When trigonal B13C3N12 in P-3m1 is calculated with r2SCANh, the calculated band gap is 1.35 eV. When In2GaAlP4 in P2221 is calculated with HSE06, the calculated band gap is 2.30 eV. Experiment gives Al0.25Ga0.25In0.5P (alloy, F-43m) a band gap of 2.25 eV (disordered alloy, at direct-indirect crossover composition). When W8O25 in P-4 is calculated with HSE06, the calculated band gap is 3.50 eV. We ran HSE06 on tetragonal CsBaCaH3S in P4/nmm and found that its calculated band gap is 1.91 eV. We ran HSE06 on triclinic K15In7Ir8O30 in P-1 and found that its calculated band gap is 2.85 eV. When tetragonal CuNiVO4 in P4122 is calculated with r2SCAN+U, the calculated band gap is 0.69 eV. We ran HSE06 on La3NiGeS7 in P1 and found that its calculated band gap is 2.24 eV. When cubic ordered Mg0.25Zn0.75Po in P-43m is calculated with HSE06 with spin-orbit coupling, the calculated band gap is 0.00 eV.